Computed values

* Pb3Zr2TiO9 (space group #156): r2SCAN meta-GGA static relative permittivity 118
* SrAl2S4 (strontium thioaluminate) (space group #66): an estimate of Ce³⁺'s light (r2SCAN+U ΔSCF and a learned potential's force constants) Ce(III) luminescence Stokes shift (est.) 0.07 eV, est. emission FWHM per band (Ce³⁺ doublet, 300 K) 102 meV